Compound  Space group  Functional  Result
Pd6GeSi2  P-62m  OFR2  density of states within about 0.2 eV of the Fermi level 0.200 states/eV per atom
Cs6Au2IBr3  C2  PBEsol  bulk modulus 11 GPa